First-principles data

We ran r2SCAN with semicore states on an O atom (bonded to 2 In and 1 Zn at 1.86 to 2.05 Å) in amorphous InGaZnO_x (In/Ga/Zn molar ratio 4/2/3) (defect-free, quenched sample 6) (remark: such values missed their lab check; a learned potential made the glass) and found that its ¹⁷O quadrupolar coupling constant C_Q is 5.51 MHz.
When an O atom (neighbours In at 2.10 Å (which has 5 O), In at 2.17 Å (5 O), In at 2.26 Å (6 O), In at 2.35 Å (6 O); 2.31 Å from the defect) at an O vacancy (charge +2; the missing O was bonded to 2 In and 2 Ga; nearest metals In at 2.3 Å, Ga at 2.5 Å, In at 2.6 Å, Ga at 3.0 Å and Ga at 3.3 Å) in low-density amorphous structure of InGaZnO4 at 5.53 grams per cubic centimetre is calculated with DFT-r2SCAN (remark: such values missed their lab check; a learned potential made the glass), the ¹⁷O quadrupolar coupling constant C_Q is 2.58 MHz and the η (EFG) is 0.78.